Simulation summary

Formula; Case; Theory; Remark; Piezoelectric constant e33 [C/m²]; Piezoelectric constant e31 [C/m²]; Piezoelectric constant e32 [C/m²]; Piezoelectric constant e15 [C/m²]; Piezoelectric constant e24 [C/m²]
Pca2₁ HfO2 with 12.5% La on cation sites and compensating vacancies on 3.12% of O sites, dopants filling adjacent cation planes perpendicular to the b axis in turn; stress-free, Hf28La4O62 cell, single domain, axis 1 the long one and 3 along the polarization as counted from fluorite; DFT (r2SCAN); not checked against measurements; -1.46; -1.80; -1.59; -0.33; 0.39